| Compound | Space group | Case | Method | Remark | Result |
|---|---|---|---|---|---|
| AuRhTa₁₂Sb₂ | #25 | - | DFT-HSE06 | - | density of states within about 0.4 eV of the Fermi energy 0.577 states/eV per atom |
| Ca4Cu2S5O | C2/m | - | SOGGA | - | density of states within about 0.4 eV of the Fermi energy 0.111 states/eV per atom |
| Pt₃Ti₂S₅Se₅ | #156 | - | GFN1-xTB (tight binding) | doubtful: it relaxed to a cell whose proportions differ from the given one's by over 8% | density of states within about 0.4 eV of the Fermi energy 1.065 states/eV per atom |
| Ba4CuAgSb2O8 | I4/mmm | - | DFT-PBEsol | - | density of states within about 0.4 eV of the Fermi energy 0.319 states/eV per atom |
| Pd₃Te₈ | #148 | +2.4% [0001] uniaxial strain | rSCAN | - | density of states within about 0.4 eV of the Fermi energy 0.515 states/eV per atom |
| Ta₂CN | #164 | - | DFT-r2SCAN | - | density of states within about 0.4 eV of the Fermi energy 0.323 states/eV per atom |
| AgCuPd₆Ca₈ | #42 | (100) plane strained biaxially by -4.5% | DFT-r2SCAN | - | density of states within about 0.4 eV of the Fermi energy 0.373 states/eV per atom; strain energy per atom 27.12 meV per atom; ⟨σ_∥⟩ (tension positive) -4.152 GPa |
| WMoV₉ | #8 | at a pressure of 3 GPa | SG4 | - | density of states within about 0.4 eV of the Fermi energy 1.341 states/eV per atom |
| NbIrSi | Pnma | - | HSE12s | - | density of states within about 0.4 eV of the Fermi energy 0.215 states/eV per atom |
| SnIn₇Pt₄Rh₂ | #6 | - | r2SCAN+SOC | - | density of states within about 0.4 eV of the Fermi energy 0.468 states/eV per atom |
| Sn₂CuPd₉ | #123 | -1% [110] uniaxial strain | DFT-r2SCAN | - | density of states within about 0.4 eV of the Fermi energy 0.752 states/eV per atom; strain energy per atom 0.526 meV per atom; uniaxial normal stress (compression negative) -1.181 GPa |
| Ni₃GeSi₂ | #25 | sheared by +2.25% between the [001] and [100] axes | DFT-r2SCAN | - | density of states within about 0.4 eV of the Fermi energy 0.283 states/eV per atom; strain energy per atom 2.192 meV per atom; tangential stress 2.592 GPa |
| Ir₁₀VNb | #12 | - | HISS | - | density of states within about 0.4 eV of the Fermi energy 0.429 states/eV per atom |
| Ta₄Sn₄TeSe₃ | #107 | (001) plane strained biaxially by +1% | r2SCAN+D3(BJ) | - | density of states within about 0.4 eV of the Fermi energy 0.387 states/eV per atom; strain energy per atom 2.402 meV per atom; ⟨σ_∥⟩ (tension positive) 1.698 GPa |
| NiPt₆Fe | #123 | - | mBEEF | - | density of states within about 0.4 eV of the Fermi energy 0.894 states/eV per atom; spin polarization P close to the Fermi level -16.30 %; highest spin magnetic moment among all atomic sites 3.527 μ_B |
| InNi₂ | #62 | +1.5% strain along the [001] axis, no transverse cell relaxation | DFT-PBEsol | - | density of states within about 0.4 eV of the Fermi energy 0.799 states/eV per atom; strain energy per atom 2.185 meV per atom; uniaxial normal stress (compression negative) 3.594 GPa |
| Ti₆O | #163 | - | SCAN | - | density of states within about 0.4 eV of the Fermi energy 0.761 states/eV per atom |
| Ga₆P₂NSb₃ | #156 | - | DFT-PBEsol | - | density of states within about 0.4 eV of the Fermi energy 0.175 states/eV per atom |
| NbTaN₂ | #164 | using the TaMoN₂ cell parameters | AM05 | - | density of states within about 0.4 eV of the Fermi energy 0.269 states/eV per atom |
| Ru6CuRhAl16 | C2/m | - | DFT-PBEsol | - | density of states within about 0.4 eV of the Fermi energy 0.265 states/eV per atom |
| InNi₂Cu₂Y | #115 | - | DFT-PBEsol | - | density of states within about 0.4 eV of the Fermi energy 0.642 states/eV per atom |
| SnGa₂Pd₃Sr₃ | #46 | - | DFT-r2SCAN | - | density of states within about 0.4 eV of the Fermi energy 0.462 states/eV per atom; relative energy vs. Amm2 ordering 1.873 meV per atom |
| tetragonal Nb₅Ge₃ | - | - | HSEsol | - | density of states within about 0.4 eV of the Fermi energy 0.340 states/eV per atom |
| Pt5Ni3 | P4/mmm | spins ferromagnetic | vdW-DF2 | - | density of states within about 0.4 eV of the Fermi energy 1.440 states/eV per atom; spin polarization P close to the Fermi level -24.53 %; highest spin magnetic moment among all atomic sites 0.694 μ_B |
| RhCoRu2Ni2 | Cm | at 8 GPa | DFT-r2SCAN | - | density of states within about 0.4 eV of the Fermi energy 1.143 states/eV per atom; spin polarization P close to the Fermi level -8.87 %; highest spin magnetic moment among all atomic sites 1.980 μ_B |
| GaCr₃C₂ | #194 | -0.5% [112̄0] uniaxial strain | DFT-PBEsol | - | density of states within about 0.4 eV of the Fermi energy 0.986 states/eV per atom; spin polarization P close to the Fermi level 7.92 %; highest spin magnetic moment among all atomic sites 0.649 μ_B; strain energy per atom 0.227 meV per atom; uniaxial normal stress (compression negative) -1.419 GPa |
| Ga6AlAsSb6 | R3m | at 4 GPa | rSCAN | - | density of states within about 0.4 eV of the Fermi energy 0.039 states/eV per atom |
| NbHfCS | #164 | - | DFT-PBEsol | - | density of states within about 0.4 eV of the Fermi energy 0.335 states/eV per atom; relative energy vs. P6̄m2 ordering 3.768 meV per atom |
| AlPt₂ | #62 | - | DFT-PBEsol | - | density of states within about 0.4 eV of the Fermi energy 0.369 states/eV per atom |
| PdFe₃Ir₃ | #63 | using the Ir₃Fe₃Ni cell parameters | DFT-r2SCAN | - | density of states within about 0.4 eV of the Fermi energy 0.830 states/eV per atom; highest spin magnetic moment among all atomic sites 2.992 μ_B |
| Al₆Ir₃Co₃Ta₄ | #5 | - | DFT-r2SCAN | - | density of states within about 0.4 eV of the Fermi energy 0.561 states/eV per atom; spin polarization P close to the Fermi level -12.51 %; highest spin magnetic moment among all atomic sites 1.684 μ_B; energy difference ΔE with respect to the Fmm2 arrangement having 75% dissimilar-atom pairs -7.221 meV per atom |
| Hf₂Ti₃Mo₂N₇ | #160 | - | r2SCAN+rVV10 | - | density of states within about 0.4 eV of the Fermi energy 0.450 states/eV per atom |